PBEsol predicts that the band of the antisymmetric Si-C stretch of CH3 bonded to Si (mixed with the skeletal bend at Si bonded to two C, Cl and O; one mode per cell) at the reacting site after the step O-H* + SiMe3Cl → O-SiMe2Cl* + CH4 on amorphous SiO2 with 4.1 OH per nm² (1.5 nm² cell) (remark: not checked against measurements; one small patch, and a learned potential made the glass; the product may have lower forms) has an infrared intensity I_⊥ (per cell, field perpendicular to the surface plane) of 0.1 km/mol.